Calculated properties

[r2SCAN+rVV10] BeSe [P-3m1]: volume = 18.5 Å³/atom
[PET-OMat-S (machine-learned potential)] Ag₄TeS₇ [P1, No. 1]: shear modulus (Hill average) = 9.04 GPa, Young's modulus (Hill average) = 23.68 GPa, highest zone-centre vibration of the computed cell = 416.6 cm⁻¹, Poisson's ratio (Hill average) = 0.309, longitudinal speed of sound in a polycrystal = 2.698 km/s, transverse speed of sound in a polycrystal = 1.417 km/s
[r²SCAN] Y3Ni2O6 [I4/mmm]: volume = 11.9 Å³/atom
[MS-B86bl] ZrAuF₆ [P1̄, No. 2] (remark: doubtful: it includes the strain energy of another functional's geometry): formation energy = -2.35 eV/atom
[PET-OMAD-S (machine-learned potential)] Cu2Hg2Ga2TeS5 [P1]: lowest optical phonon at the zone centre (negative if imaginary) = 32.85 cm⁻¹
[LDA] NbPtMo₂Se₈ [Pmm2, No. 25] (remark: doubtful: it includes the strain energy of another functional's geometry): formation energy = -0.52 eV/atom
[vdW-DF] ZrSi₂C₃ [Imm2, No. 44], +3% strain along [010], no Poisson relaxation: energy relative to the unstrained cell = 10.71 meV/atom, uniaxial stress, positive in tension = 8.726 GPa
[PBEsol] AuInS₂ [R3̄m, No. 166]: volume = 23.4 Å³/atom
[PBEsol] AuGaSnS₄ [I4̄, No. 82]: hole mass (harmonic mean over directions) = 0.312 m_e, shear modulus (Hill average) = 15.58 GPa, Young's modulus (Hill average) = 40.91 GPa, elastic constant C11 = 49.66 GPa, elastic constant C12 = 22.76 GPa
[HSE06] Ba₂AuN [R3̄m, No. 166], fixed Sr₂AuN cell: calculated band gap = 0.81 eV
[HSEsol] Al₃As₂Sb [I4̄m2, No. 119], pressurized to 6 GPa: volume = 22.8 Å³/atom
[HSE06] Ti2TaW5 [C2/m], +4.5% biaxial strain in the (001) plane: calculated band gap = 0.00 eV
[PBEsol] Y₂ZrN₃ [P3̄m1, No. 164]: density of states within about 0.2 eV of the Fermi level = 0.189 states/eV per atom, shear modulus (Hill average) = 147.4 GPa, Young's modulus (Hill average) = 356.2 GPa, elastic constant C11 = 392.2 GPa, elastic constant C12 = 103.3 GPa, elastic constant C13 = 111.6 GPa
[r2SCAN+rVV10] NiCoGa₂ [P4/mmm, No. 123]: density of states within about 0.2 eV of the Fermi level = 0.412 states/eV per atom, mean Fermi velocity = 4.789 10⁵ m/s
[EAM (force field)] NiPt₃Al₈ [Pm3̄m, No. 221]: volume = 16.7 Å³/atom
[HSE06] GaIn4P2As3 [Imm2]: calculated smallest direct gap = 0.816 eV
[LDA] SnClI [C2/m]: highest zone-centre vibration of the computed cell = 202.9 cm⁻¹
[r²SCAN] TaWMoSi₆ [Fmm2, No. 42]: formation energy = -0.37 eV/atom
[TASK] Ca₂SnSe₂S [Imm2, No. 44]: electron effective mass = 0.17 m_e
[PBEsol] Ba₂Ni₂SnSbGe₄ [Amm2, No. 38], fixed Ba₂Pt₂SnSbGe₄ cell: lowest optical phonon at the zone centre (negative if imaginary) = 61.92 cm⁻¹
[r²SCAN] VWPd₂ [Cmmm, No. 65]: formation energy = -0.02 eV/atom
[PBEsol] face-centered cubic Au, biaxially strained by -3% in the (111) plane: calculated band gap = 0.00 eV [experimental value: unstrained Au (Fm-3m): band gap = 0 eV (a metal, no gap)]
[r²SCAN] HfO₂ [P4₂/nmc, No. 137], uniaxial [110] strain of +2%: energy relative to the unstrained cell = 6.248 meV/atom, uniaxial stress, positive in tension = 9.017 GPa
[HSE06] Zr₃N₂ [R3̄m, No. 166] (remark: without LO-TO splitting): highest zone-center phonon = 500 cm-1